| compound | symmetry | method | largest local moment [Bohr magnetons] | magnetisation μ_0M [T] | E(lowest non-FM order) − E(FM) [meV per magnetic atom] |
|---|---|---|---|---|---|
| Sr2LuWO6 | C2/m, monoclinic | r2SCAN+U | 0.42 | 0.00 | -16 |